Calculated properties

## interstitial H in amorphous In2O3 (in cells of 150 atoms), sample-averaged, Fermi level at the conduction band minimum (n-type limit), ½H2 reference
DD-PBE0 results
remark: a learned potential made the glass; not checked against measurements
site-minimum formation energy, charge +1: -1.47 eV
defect formation energy at the lowest-energy site (q = -1, only the hydride counted for q = -1): 1.05 eV